- ordered P₂Se₀.₅Te₂.₅ (space group No. 12): PET-OMat-S (machine-learned potential) shear modulus (Hill average) 19.07 GPa, Young's modulus (Hill average) 47.74 GPa, Poisson's ratio (Hill average) 0.252, longitudinal speed of sound in a polycrystal 3.290 km/s, transverse speed of sound in a polycrystal 1.895 km/s, elastic Debye temperature 210.7 K
- Ru4GeSi3 (space group R3), at 2 GPa: PET-OMat-S (machine-learned potential) mean lattice thermal conductivity at 300 K 6.774 W/(m K), lattice thermal conductivity across the c axis at 300 K 6.614 W/(m K), lattice thermal conductivity along the c axis at 300 K 7.094 W/(m K), mean lattice thermal conductivity at 300 K with a single isotope of each element 6.896 W/(m K)
- CsAuCdSe₂ (space group No. 67): SevenNet-0 (machine-learned potential) formation energy -0.72 eV/atom
- ZnY₂ (space group No. 123): PET-MAD-S 1.6 (machine-learned potential) elastic constant C44 36.20 GPa, Poisson's ratio (Hill average) 0.258, longitudinal speed of sound in a polycrystal 4.160 km/s, transverse speed of sound in a polycrystal 2.377 km/s, elastic Debye temperature 264.4 K
- LuScN₂ (space group No. 65): HSEsol+SOC calculated band gap 0.70 eV
- KLiZnTe₂ (space group No. 119): r2SCAN meta-GGA calculated band gap 2.02 eV
- MgAg2TiSe4 (space group I-4), +2.25% shear strain between [110] and [001]: DFT (PBEsol) energy relative to the unstrained cell 0.451 meV/atom, shear stress 0.257 GPa
- CaPb₂SnTe₄ (space group No. 123), (001) biaxial strain, ε = -2.4%: DFT (PBEsol) (remark: doubtful) static dielectric constant 101.9
- MgCd2S2Se (space group I-4m2), +0.8% biaxial strain in the (001) plane: PET-MAD-S 1.6 (machine-learned potential) volume 25.6 Å³/atom
- gadolinium(III) oxide (space group No. 12), in the unit cell of In₂O₃: HSE06 hybrid DFT net magnetic moment 2.80 μB/atom
- Li₂RaGeSe₄ (space group No. 121), (001) biaxial strain, ε = +0.8%: HSE06 hybrid DFT strain normal to the (001) plane -0.836 %
- Zr3WN4 (space group Pmm2): r2SCAN meta-GGA density of states within about 0.2 eV of the Fermi level 0.379 states/eV per atom